crystal, symmetry, system, functional, electric field gradient Vzz at the O site [10²¹ V/m²], field-gradient asymmetry (Vxx − Vyy)/Vzz at the O nucleus, CQ(¹⁷O) [MHz], highest ¹⁷O NQR frequency [MHz]
SrO3, "Aea2, no. 41", element: O, r2SCAN, -32.21, 0.50, 19.94, 5.94